Calculated properties

DFT (PBE) gives scandium monoboride (R-3m) an E_f of -0.62 eV per atom.